AgHSe (Aem2) | r²SCAN+D3(BJ) | computed energy gap: 1.31 eV